1. CsCl-type RhAl(110)/8 C atoms per nm²/CsCl-type RhAl(110) junction, bottom-up layer sequence, 0° between close-packed rows: r2SCAN (remark: this method missed its lab check; an idealized interface) work of separation W_sep at the weakest plane 2.56 J/m2
2. Σ11 (110) twist grain boundary in fcc Al: PBEsol (remark: not checked against measurements; the cut leaves faces that lie above the crystal's plain ones) W_sep 1.87 J/m2
3. Σ83 (992)[1-10] symmetric tilt grain boundary in bcc W: RPBE (remark: not checked against measurements) W_sep 4.39 J/m2
4. the Σ11 (113)[1-10] symmetric tilt grain boundary in bcc Mo: RPBE (remark: not checked against measurements) W_sep 3.97 J/m2
5. Σ27 (552)[1-10] symmetric tilt grain boundary in CsCl-type NiAl: PBEsol (remark: not checked against measurements; the cut leaves faces that lie above the crystal's plain ones) W_sep 3.09 J/m2
6. Σ9(11 11 -1)/(-1-11)[1-10] asymmetric tilt grain boundary of fcc iridium: PBEsol (remark: not checked against measurements) W_sep 4.51 J/m2
7. Σ9 (221) twin boundary in B20 CoSi: r2SCAN (remark: not checked against measurements; r2SCAN probably overstates its magnetism) W_sep 3.48 J/m2
8. (111) twin boundary of MnP-structured NiSi: PBEsol (remark: not checked against measurements; the cut leaves faces that lie above the crystal's plain ones) W_sep 3.27 J/m2
9. the Σ99 (557)[1-10] symmetric tilt grain boundary in diamond-cubic Ge: r2SCAN (remark: not checked against measurements; a lower structure may exist; may not be converged; may depend on the cell's size) W_sep 2.00 J/m2
10. the Al-terminated θ-CuAl2(110) / 3.3 F atoms per nm² / Al2-terminated θ-CuAl2(110) junction, listed from the bottom up, close-packed rows parallel: PBEsol (remark: the same calculation in r2SCAN missed its lab check; an idealized interface) work of separation W_sep at the weakest plane 1.76 J/m2
11. Σ53 (6-41)[11-2] symmetric tilt grain boundary in bcc Ta: RPBE (remark: not checked against measurements; may depend on the cell's size) W_sep 3.50 J/m2
12. Σ7 (321)[-111] symmetric tilt grain boundary in rock-salt TaC: PBEsol (remark: not checked against measurements) W_sep 4.18 J/m2
13. CsCl-type RuAl(110)/7.9 Si atoms per nm²/CsCl-type RuAl(110) junction, bottom-up layer sequence, 0° between close-packed rows: PBEsol (remark: the same calculation in r2SCAN missed its lab check; an idealized interface; the parted faces rebuild) work of separation W_sep at the weakest plane 4.33 J/m2